Calculated properties

Task: estimate the TM result for ordered Sn0.5Ge0.5SSe0.5Te0.5 [P1].
Answer: density of states within about 0.4 eV of the Fermi level 0.156 states/eV per atom

Task: estimate the SOGGA result for SrTiVO5 [C2/c].
Answer: density of states within about 0.4 eV of the Fermi level 0.376 states/eV per atom, spin polarisation near the Fermi level 64.21 % and largest spin moment on one atom 0.705 μB

Q: What does HISS give for a neutral vacant gold site (VAu) (next to 1 Ag and 6 Ba) in Ba6PdAu2Ag [R3] (30-atom cell)?
A: The density of states within about 0.4 eV of the Fermi level is 0.602 states/eV per atom.

Task: estimate the HSE result for ordered W0.625Mo0.375 [R32].
Answer: density of states within about 0.4 eV of the Fermi level 0.331 states/eV per atom

Task: estimate the LDA result for Ag3As2O8 [P-1].
Answer: density of states within about 0.4 eV of the Fermi level 0.339 states/eV per atom

Task: estimate the r²SCAN+D4 result for bromine on the oxygen site (BrO) (site 3 of 4) in La-123 [P4mm] (1 in 28).
Answer: density of states within about 0.4 eV of the Fermi level 0.337 states/eV per atom

Task: estimate the r²SCAN+SOC result for zirconium on the scandium site (ZrSc) in Sc2TiB6 [P-31m] (1 in 12).
Answer: density of states within about 0.4 eV of the Fermi level 0.247 states/eV per atom

Q: What does MS1 give for Ti3TaC [C2/m]?
A: The density of states within about 0.4 eV of the Fermi level is 0.899 states/eV per atom.

Task: estimate the SG4 result for copper on the platinum site (CuPt) (site 3 of 4) in Ti2Pt9Pd [P4/mmm] (1 in 18).
Answer: density of states within about 0.4 eV of the Fermi level 0.710 states/eV per atom

Q: What does OFR2 give for silver on the zirconium site (AgZr) in CdI2-type zirconium ditelluride (1 in 9)?
A: The density of states within about 0.4 eV of the Fermi level is 0.400 states/eV per atom.

Q: What does r²SCAN+rVV10+SOC give for HfZr4TiN6 [P3m1]?
A: The density of states within about 0.4 eV of the Fermi level is 0.342 states/eV per atom.

Task: estimate the HSE result for Ba2IrCu [R3m].
Answer: density of states within about 0.4 eV of the Fermi level 0.508 states/eV per atom